Computed values

Within DFT (PBE), the Al$_2$AsGaP$_2$ (100) surface [Imm2] (thickness t = 11.7 Å) is found to have an IP of 5.46 eV.

the AgAuIn$_2$O$_4$ (11$\bar{2}$0) surface [P$\bar{6}$m2] (thickness t = 6.6 Å) was studied in PBE+D3, where its density of states N(E) averaged over approximately E$_F$ ± 0.2 eV equals 0.073 states/eV per atom.

GeO$_8$Si$_2$Sn [P2/m] was studied in SevenNet-l3i5+D3(BJ) (machine-learned potential), where its incompressibility equals 238 GPa.

The point defect $\mathrm{As_{Ge}}$ (9-fold site) in GeHfSiTi [Pm] (25% As doping) was studied in DFT (PBEsol), where its lattice parameter a equals 5.146 Å, its b-axis lattice constant equals 3.767 Å, its unit-cell edge length c equals 6.701 Å, its average of the 9 shortest interatomic distances from the doping site equals 2.706 Å and its ΔV$_{atom}$/V$_{atom}$ equals 0.056 %.

Within r²SCAN+rVV10, an atomically thin sheet of chromium(III) oxychloride (CrOCl) [Pmmn] (2-layer-thick film) is found to have an IP of 6.41 eV.

Within DFT (r2SCAN), the (010) surface of Nb2WVO8 [Cmm2] (3.4 Å film) (remark: not the ground state) is found to have a density of states N(E) averaged over approximately E$_F$ ± 0.2 eV of 0.194 states/eV per atom, a spin polarisation near the Fermi level of -1.61 % and a maximum local spin moment of 1.884 μB.

Within DFT-LDA, CoTa$_2$ [I4/mcm] (remark: doubtful: it includes the strain energy of another functional's geometry) is found to have a formation energy per atom of -0.29 eV per atom.

Within DFT (PBEsol), the CdMgO$_3$Zn (100) surface [Imm2] (thickness t = 8.3 Å) is found to have an electron affinity (EA) of 4.53 eV.

AuCoSi$_4$ [R$\bar{3}$m] was studied in PET-OMat-S (machine-learned potential), where its lowest ω$_{opt}$(Γ) (< 0 if imaginary) equals 41.97 cm-1.

CaO$_6$SrTiZr [I$\bar{4}$] was studied in r²SCAN+D3(BJ), where its formation energy per atom equals -3.54 eV per atom.

Within DFT (PBE), the neutral point defect $\mathrm{Vac_{Sc}}$ (site 2 of 3) in AlN$_8$Sc$_7$ [Cmmm] (supercell size: 32 atoms) (remark: doubtful: the moment doesn't fit the electron count, so bands are partly filled on this k-mesh) is found to have a net magnetic moment of the simulation cell (spin only) of 0.853 μB and a maximum local spin moment of 0.101 μB.

A neutral Hf-on-Zr antisite in Sr2HfZrO6 [Pmna] (40-atom cell) was studied in DFT (PBEsol), where its mean radial shift ⟨Δr⟩ of the defect's first neighbours (negative if inward) equals -0.010 Å and its maximum host-atom displacement equals 0.016 Å.